Formula & Space group & Method & Result \\
\hline
Cs3PtH & Pm-3m & r2SCAN+rVV10 & highest Γ-point phonon frequency without LO–TO splitting 744 cm-1; frequency ω of the phonon with the highest infrared intensity 744 cm-1; relative contribution of the strongest band to the total infrared intensity 96 %; integrated intensity of the strongest infrared band 4359 km/mol per formula unit; volume-normalised total infrared band strength 26.80 km/mol per Å³ \\
PbY2Te4 & P2/m & r2SCAN+rVV10 & max. Brillouin FOM (n⁷p²/ρv) 2967.8 10⁻⁹ m² s/kg; pressure derivative of the average refractive index (dn/dP) 32.62 10⁻³ per GPa; stress-optical constant C_max 50.1 per TPa; max. AOFM for longitudinal acoustic waves 97.58 10⁻¹⁵ s³/kg \\
Na3AlP2 & Ibam & a fit to the RPA's screening (on r2SCAN's bands) & inverse screening length 1.09 Å⁻¹ \\
PdAg & P4/nmm & DFT-PBEsol & ρ(300 K) for 8 nm × 8 nm wire 11.5 μΩ-cm \\
CaCu5-type SrCu5 & P6/mmm & r2SCAN, for the best-conducting or the mean polarisation & E_pl of the lowest plasmon mode (best-conducting or average polarization) 7.15 eV \\
Zr4PtCu & I422 & anisotropic Eliashberg theory in PBEsol & superconducting critical temperature T_c (anisotropic Migdal–Eliashberg) 2.2 K \\
K2NiAs2 & Cmcm & r2SCAN, of the electrons alone, at long wavelengths & double refraction 0.742; index of refraction (n) 2.871 \\
Sr4In2N & I41/amd & r2SCAN+rVV10 & atomic volume 29.6 Å3/atom \\
CaMg2P2 & P-3m1 & DFT-r2SCAN & m_e* 0.43 m₀ \\
Ba3SrO4 & Pmmm & DFT-r2SCAN & density ρ 5.77 g/cm³; E_coh 5.20 eV atom⁻¹ \\
NiSi5P4 & I-4 & r2SCAN+rVV10 & density ρ 3.02 g/cm³; E_compound − E_competing phases 10 meV/atom; E_coh 4.55 eV atom⁻¹ \\
GaSCl & Pnnm & DFT-HSE06 & calculated E_g^dir 4.33 eV \\